Calculated properties

reaction Ir(EtCp)(cod)* → Ir(cyclo[CCH2CH2CHCHCH2CH2CH])(EtCp)* + H* on Ir(111) precovered with 3.7 CO per nm², 1.61 nm² cell, cod: 1,5-cyclooctadiene by harmonic transition-state theory on RPBE//rev-vdW-DF2 (remark: any barrier to entering the layer is left out; may be too fast, as any rise to the separated fragments isn't counted) -> log10 of the reactive sticking coefficient at 300 °C, neglecting site blocking by the layer -18.3
Cl transfer from adsorbed CpZrCl3 to adsorbed AlI3, giving CpZrCl2* + AlClI3*, on Al-terminated D0₂₃ ZrAl3(110) by r2SCAN+rVV10//rev-vdW-DF2 (remark: the same calculation in rev-vdW-DF2 missed its lab check; the saddle has no imaginary mode on a rigid slab; the saddle is mainly another motion than the bond's breaking; further bonds break past the saddle; the top lies below the separated reactants or products) -> barrier height from the separately adsorbed reactants 0.40 eV
antipolar orthorhombic (Pbca) ZrO2 with Ga on 3.12% of the cation sites and V on 3.12% of the cation sites, stress-free, one quasi-random Zr30GaVO64 cell by r²SCAN (remark: not checked against measurements) -> E − E_Pca2_1 8.4 meV per formula unit
monoclinic zirconia, substitutional Nb impurity at the Zr site (Nb_{Zr}), charge -1, spin 1, about C1 symmetry, nucleus: Zr with 7 O at 2.05 to 2.29 Å, 3.43 Å from the atom with the most spin by r2SCAN on HSE06 geometries (remark: not checked against measurements) -> ⁹¹Zr quadrupole coupling constant C_Q -20.2 MHz
aqueous [Hf(C6H4O2)(OH)(H2O)4]⁺, pentagonal bipyramidal, singlet, ligand bound by 2 phenolic O; ligand, in any protonation state: catecholate by ωB97M-V/SMD//B3LYP-D4 with no outer waters -> IAO charge on Hf 1.76 e, total IAO partial charge on catecholate -1.12 e, mean IAO partial charge on the H₂O ligands 0.20 e, partial charge on the hydroxide ligand from intrinsic atomic orbital analysis -0.45 e, IAO charge on the most positive H 0.447 e
bare InP(110), etch step CF3I(g) → CF3 (on 1 In) + I (on 1 P) (CF3I breaking its C-I bond), 1.47 nm² cell by transition-state theory on HSE06-D3(BJ)//r2SCAN+rVV10 (remark: not checked against measurements) -> log10 of the rate in s⁻¹ at which a free site reacts over the barrier with the gas at 1 Torr, 250 °C -1.8, log10 of the rate in s⁻¹ at which a free site reacts over the barrier with the gas at 1 Torr, 600 °C -0.2, log10 of the unimolecular rate constant in s⁻¹ at 25 °C, adsorbed state to transition state -4.9, log10 of the unimolecular rate constant in s⁻¹ at 250 °C, adsorbed state to transition state 2.6, log10 of the unimolecular rate constant in s⁻¹ at 600 °C, adsorbed state to transition state 6.6
Co_i in amorphous Hf2Si2O5N2, Fermi level at the middle of the band gap by PBEsol on r2SCAN geometries (remark: not checked against measurements; a learned potential made the glass; an electronic state is unsure) -> equilibrium charge state 0.00 e
gaseous phosphorus trifluoride (PF3), P atom (bonded to 3 F), in the isolated-molecule limit by all-electron r2SCAN ΔSCF on r2SCAN+rVV10 geometries -> XPS chemical shift of P 2p3/2 vs. P bonded to 3 H in PH3(g) 4.44 eV
thermal-mode ALD Ni on Ni(111) (precursor: Ni(CH2CHCH2)2, co-reactant: CH3CH2OH), doses: 10 Pa for 2 s then 100 Pa for 10 s, with 5 s purges by a mean-field microkinetic model on r2SCAN+rVV10//rev-vdW-DF2 (worse than guessing on published processes) (remark: this model missed its lab check; the model has no sink for the precursor's carbon, so any that stays limits growth; unlimited, CVD-like growth from an endless supply of gas, with solid C favoured) -> net GPC (Ni, 400 °C) 2.2 atoms/nm²
gaseous Y(vinyl)3⁻, doublet, anion of: trivinylyttrium by ωB97X-D3(BJ) -> q_Hirshfeld(Y) 0.23 e, least positive Hirshfeld charge on one vinyl ligand -0.43 e, most positive Hirshfeld charge on one vinyl ligand -0.40 e, Hirshfeld spin population on the Y atom 0.88, Hirshfeld spin population on each vinyl ligand 0.03
amorphous HfO2 with 6.7 OH per nm², then with OH replaced by Cl at 1.7 per nm², recoil ejection of Hf from the surface, Hf kicked along the outward surface normal, bonded by 6 Hf-O and 1 Hf-Cl bonds, 3.57 Å beneath the topmost atom, 1.19 nm² supercell, T = 0 K by RPBE on r2SCAN geometries (remark: not checked against measurements; a learned potential made the glass) -> energy required to fully detach neutral Hf without re-optimisation of any atomic positions 22.27 eV
amorphous In-Ga-Zn oxide (In:Ga:Zn = 5:1:3), In atom (bonded to 6 O; 3.45 Å from the defect) at an O vacancy holding two H (charge +2; as one H on metal and a hydroxyl; the missing O was bonded to 2 In, 1 Ga and 1 Zn; nearest metals In at 2.2 Å, Zn at 2.2 Å, In at 2.3 Å, Ga at 2.3 Å and In at 3.4 Å) by r²SCAN (remark: not checked against measurements; a learned potential made the glass; without the cell's charged background, about 0.2 eV higher per unit of positive charge; with the core hole its sign may differ) -> initial-state In 1s binding energy relative to the average for indium in the defect-free film 0.23 eV, defect-induced initial-state shift in the In 1s binding energy of the same atom 0.20 eV
gaseous InH(OH2), name: aquahydridoindium by binary-encounter-Bethe (BEB) theory on Hartree-Fock orbitals with an ωB97M-V threshold (remark: this method missed its lab check) -> maximum total ionisation cross section by electron impact 7.43 Å²
a 5-atom Zn cluster on 4H-SiC(0001), with one H on each top Si atom, lowest heaped or upright form by r2SCAN+rVV10 -> shortest Zn-Zn bond length in the cluster 2.55 Å, shortest interatomic distance to H in the surface 2.88 Å, Q_Bader of the cluster 0.07 e, total Hirshfeld spin moment of the cluster 0.0 μ_B, cluster–substrate binding energy excluding the relaxation of the detached cluster (positive = bound) 0.46 eV
amorphous Ga-Zn mixed oxide with a molar Ga-to-Zn ratio of 5:1, O atom (neighbours Ga at 1.88 Å (which has 5 O), Zn at 1.91 Å (4 O), Ga at 2.01 Å (5 O)), undefected host, quenched structure no. 3 by LAK ΔSCF on r2SCAN geometries (remark: not checked against measurements; a learned potential made the glass) -> O 1s XPS binding energy shift vs. the mean over O atoms in the defect-free film -0.82 eV
gaseous SnCl2(SMe2), name: dichloro(dimethyl sulfide)tin by binary-encounter-Bethe (BEB) theory on G0W0 levels//ωB97X-D3(BJ) (remark: not checked against measurements) -> electron energy at which the ionization cross section peaks 64 eV